Calculated properties

1. monoclinic ZrO2 (P21/c, no. 14), As_O, threefold-coordinated O site, charge state +5, As relaxed off-site into an interstitial–vacancy-like configuration: DFT (PBEsol) d(As–O) for the 4th closest O atom among the neighbours of As and of its initial site 2.00 Å, As–O stretching force constant for the 4th nearest O among the neighbors of As and of its initial site 1.7 eV/Å², shortest As–Zr distance among the neighbors of As and of its initial site 2.63 Å, As–Zr stretching force constant for the nearest Zr among the neighbors of As and of its initial site 10.9 eV/Å², d(As–O) for the 5th closest O atom among the neighbours of As and of its initial site 2.92 Å, As–O stretching force constant for the 5th nearest O among the neighbors of As and of its initial site 0.0 eV/Å²
2. MgO (Fm-3m, no. 225), As_Mg, charge-neutral, 1 unpaired spin: DFT (r2SCAN) separation between the arsenic atom and each of its 4 nearest oxygen atoms 2.17 Å, As–O bond-stretching force constant (4 nearest O neighbours) 1.6 eV/Å², interatomic distance r between As and its 5th–6th closest O atoms 2.41 Å, bond-stretching force constant k between As and its 5th through 6th closest O atoms 3.7 eV/Å²